Simulation summary

With r²SCAN+rVV10, we obtain for NbTiCa2O6 in P21/c an rms electron velocity at the Fermi level of 4.21 10⁵ m/s, a minimum plasma frequency over all directions of 3.15 eV, a ρλ product of 20.6 10⁻¹⁶ Ω m², a ρ0λ along the optimal transport axis of 19.5 10⁻¹⁶ Ω m², a product of bulk resistivity and mean free path along the least favourable axis of 21.7 10⁻¹⁶ Ω m² and a max. eigenvalue of the ωp tensor of 3.33 eV. With r2SCAN, we obtain for Hf2CS MAX phase in P63/mmc an rms electron velocity at the Fermi level of 6.86 10⁵ m/s, an ωp (E ∥ a) of 3.72 eV, an ωp,b of 3.72 eV and a plasma energy along the c direction of 2.80 eV. Calculations on Ta3MgN4 in P63/mmc with r2SCAN yield an rms electron velocity at the Fermi level of 3.20 10⁵ m/s, an ωp (E ∥ a) of 3.56 eV, an ωp,b of 3.56 eV and a plasma energy along the c direction of 2.13 eV. With r2SCAN, we obtain for ZnV2C MAX phase an rms electron velocity at the Fermi level of 2.31 10⁵ m/s. Calculations on Mg2AuGa8 in P4/mmm with r2SCAN yield an rms electron velocity at the Fermi level of 10.40 10⁵ m/s, an ωp (E ∥ a) of 7.80 eV, an ωp,b of 7.80 eV and a plasma energy along the c direction of 6.69 eV. Calculations on WCa3N3 in Cmcm with r2SCAN yield an rms electron velocity at the Fermi level of 2.36 10⁵ m/s, an ωp (E ∥ a) of 1.40 eV, an ωp,b of 1.21 eV and a plasma energy along the c direction of 2.42 eV. Calculations on AlZn4Cu5 in P4/mmm with r2SCAN yield an rms electron velocity at the Fermi level of 12.34 10⁵ m/s, an ωp (E ∥ a) of 8.44 eV, an ωp,b of 8.44 eV and a plasma energy along the c direction of 8.04 eV. With r2SCAN, we obtain for palladium silicide in P-62m an rms electron velocity at the Fermi level of 7.44 10⁵ m/s, an ωp (E ∥ a) of 4.19 eV, an ωp,b of 4.19 eV and a plasma energy along the c direction of 4.94 eV. With r2SCAN, we obtain for Li2BaBiF6 in Fm-3m an rms electron velocity at the Fermi level of 4.86 10⁵ m/s, an ωp (E ∥ a) of 2.31 eV, an ωp,b of 2.31 eV and a plasma energy along the c direction of 2.31 eV. With r2SCAN, we obtain for Sn3Ti3Sc2 in P63/mcm an rms electron velocity at the Fermi level of 1.84 10⁵ m/s, an ωp (E ∥ a) of 0.86 eV, an ωp,b of 0.86 eV and a plasma energy along the c direction of 1.92 eV. Calculations on Hf13Zr4C8 in P3m1 with r2SCAN yield an rms electron velocity at the Fermi level of 2.98 10⁵ m/s, an ωp (E ∥ a) of 3.18 eV, an ωp,b of 3.18 eV, a plasma energy along the c direction of 0.78 eV and an intermediate-to-minimum plasma frequency ratio of 4.1. With r2SCAN, we obtain for WNb4Si3 in I4/mcm an rms electron velocity at the Fermi level of 2.94 10⁵ m/s, an ωp (E ∥ a) of 2.79 eV, an ωp,b of 2.79 eV and a plasma energy along the c direction of 3.44 eV. Calculations on MoON in P-6m2 with r2SCAN yield an rms electron velocity at the Fermi level of 7.46 10⁵ m/s, an ωp (E ∥ a) of 6.40 eV, an ωp,b of 6.40 eV and a plasma energy along the c direction of 6.75 eV. Calculations on WTi in Fd-3m with r2SCAN yield an rms electron velocity at the Fermi level of 4.30 10⁵ m/s, an ωp (E ∥ a) of 6.49 eV, an ωp,b of 6.49 eV and a plasma energy along the c direction of 6.49 eV. With r2SCAN, we obtain for Hf3CaN4 in Pm-3m an rms electron velocity at the Fermi level of 10.36 10⁵ m/s, an ωp (E ∥ a) of 6.56 eV, an ωp,b of 6.56 eV and a plasma energy along the c direction of 6.56 eV. Calculations on Nb5Si3 in I4/mcm with r2SCAN yield an rms electron velocity at the Fermi level of 4.78 10⁵ m/s, an ωp (E ∥ a) of 3.63 eV, an ωp,b of 3.63 eV and a plasma energy along the c direction of 3.74 eV. With r2SCAN, we obtain for Sc4BiS2 in Cmcm an rms electron velocity at the Fermi level of 3.09 10⁵ m/s, an ωp (E ∥ a) of 2.42 eV, an ωp,b of 2.07 eV and a plasma energy along the c direction of 1.77 eV. Calculations on Tm11S14 in P-1 with r2SCAN yield an rms electron velocity at the Fermi level of 5.91 10⁵ m/s and an intermediate-to-minimum plasma frequency ratio of 1.1. Calculations on Al12Cu12Li5 in I-43m with r2SCAN yield an rms electron velocity at the Fermi level of 4.15 10⁵ m/s, an ωp (E ∥ a) of 3.42 eV, an ωp,b of 3.42 eV and a plasma energy along the c direction of 3.42 eV. Calculations on MoTaN2 in P-6m2 with r2SCAN yield an rms electron velocity at the Fermi level of 4.98 10⁵ m/s, an ωp (E ∥ a) of 5.23 eV, an ωp,b of 5.23 eV and a plasma energy along the c direction of 5.50 eV. With r2SCAN, we obtain for AlCu3 in I4/mmm an rms electron velocity at the Fermi level of 10.63 10⁵ m/s, an ωp (E ∥ a) of 8.91 eV, an ωp,b of 8.91 eV and a plasma energy along the c direction of 8.28 eV. Calculations on BiTe2 in P-3m1 with r2SCAN yield an rms electron velocity at the Fermi level of 10.40 10⁵ m/s. With r2SCAN, we obtain for V3SiC2 in P63/mmc an rms electron velocity at the Fermi level of 3.33 10⁵ m/s, an ωp (E ∥ a) of 4.80 eV, an ωp,b of 4.80 eV and a plasma energy along the c direction of 2.72 eV. With r2SCAN, we obtain for Ni2SrGe in Pmmn an rms electron velocity at the Fermi level of 5.44 10⁵ m/s and an intermediate-to-minimum plasma frequency ratio of 4.5.